* ZrPdSn [F-43m], (100) surface: r2SCAN surface energy 1.69 J/m^2
* Sc5O7 [C2/m], (10-1) surface: r2SCAN surface energy 1.01 J/m^2